DFT (PBEsol) run on In2Ga2SSe3, sheet, -1.5% biaxial strain in its plane finished: mean distance to the nearest neighbour = 2.444 Å, height between the outermost atoms = 5.217 Å, shortest distance from In to its first shell of neighbours = 2.543 Å, longest distance from In to its first shell of neighbours = 2.635 Å
DFT (PBEsol) run on CoPd3Ni2 (Amm2), biaxially strained by +3% in the (001) plane, cell otherwise fixed finished: mean distance to the nearest neighbour = 2.561 Å, shortest distance from Pd to its first shell of neighbours = 2.550 Å, longest distance from Pd to its first shell of neighbours = 2.728 Å
DFT (PBEsol) run on SnO2 (Pbcn), on the lattice of TiO2 finished: mean distance to the nearest neighbour = 1.942 Å, mean distance from the Sn site to its 6 nearest neighbours = 1.990 Å
PBE+D3(BJ) run on WSSe (P-6m2), biaxially strained by +2.4% in the (0001) plane, cell otherwise fixed finished: mean distance to the nearest neighbour = 2.478 Å, shortest distance from Se to its first shell of neighbours = 2.537 Å, longest distance from Se to its first shell of neighbours = 2.544 Å
DFT (PBEsol) run on ordered Si0.5Ge0.5 (P3m1), uniaxially strained by +1.5% along [0001], zero transverse strain finished: mean distance to the nearest neighbour = 2.405 Å, shortest distance from Si to its first shell of neighbours = 2.389 Å, longest distance from Si to its first shell of neighbours = 2.440 Å
DFT (r2SCAN) run on MgSr2TeO6 (Fm-3m), at the lattice parameters of MgBa2TeO6 finished: mean distance to the nearest neighbour = 2.147 Å, mean distance from the Sr site to its 12 nearest neighbours = 2.879 Å
DFT-LDA run on β-Zr2N2S, shear strain of +1.5% between the [1-100] and [11-20] directions finished: mean distance to the nearest neighbour = 2.235 Å, shortest distance from N to its first shell of neighbours = 2.103 Å, longest distance from N to its first shell of neighbours = 2.161 Å
DFT (PBEsol) run on CdHgZnS3 (P3m1), -3.6% biaxial strain in the (0001) plane, other dimensions held finished: mean distance to the nearest neighbour = 2.368 Å, shortest distance from Cd to its first shell of neighbours = 2.453 Å, longest distance from Cd to its first shell of neighbours = 2.462 Å